Crystal & Symmetry & Theory & Calculated offset of the smallest direct gap above the band gap in G0W0 with SOC [eV] \\
\hline
InAsS4 & I-4 & G₀W₀@r2SCAN (with r2SCAN's spin-orbit coupling added) & 0.25 \\
Cd₄BeSe₅ & I4̄ & G₀W₀@r2SCAN (with r2SCAN's spin-orbit coupling added) & 0.00 \\
Zn4Se3S & R3m & G₀W₀@r2SCAN (with r2SCAN's spin-orbit coupling added) & 0.00 \\
chalcopyrite zinc silicon arsenide & I4̄2d & G₀W₀@r2SCAN (with r2SCAN's spin-orbit coupling added) & 0.00 \\
ScIn₃S₆ & R3 & G₀W₀@r2SCAN (with r2SCAN's spin-orbit coupling added) & 0.13 \\
AgZn₂InS₄ & I4̄ & G₀W₀@r2SCAN (with r2SCAN's spin-orbit coupling added) & 0.00 \\
NaInTe₂ & I4/mcm & G₀W₀@r2SCAN (with r2SCAN's spin-orbit coupling added) & 0.27 \\
zircon-type lutetium orthovanadate & - & G₀W₀@r2SCAN (with r2SCAN's spin-orbit coupling added) & 0.02 \\
Tl₃GeTe₃ & P1̄ & G₀W₀@r2SCAN (with r2SCAN's spin-orbit coupling added) & 0.04 \\
K3GeTe3 & C2/c & G₀W₀@r2SCAN (with r2SCAN's spin-orbit coupling added) & 0.01 \\
NaInS₂ & R3̄m & G₀W₀@r2SCAN (with r2SCAN's spin-orbit coupling added) & 0.25 \\
Ba₂LaBiO₆ & C2/m & G₀W₀@r2SCAN (with r2SCAN's spin-orbit coupling added) & 0.27 \\
chalcopyrite zinc silicon phosphide & - & G₀W₀@r2SCAN (with r2SCAN's spin-orbit coupling added) & 0.00 \\
Cd₂ZnTe₂Se & Cmc2₁ & G₀W₀@r2SCAN (with r2SCAN's spin-orbit coupling added) & 0.00 \\
half-Heusler TiPdSn & - & G₀W₀@r2SCAN (with r2SCAN's spin-orbit coupling added) & 0.92 \\
BaAg₂GeS₄ & I4̄2m & G₀W₀@r2SCAN (with r2SCAN's spin-orbit coupling added) & 0.61 \\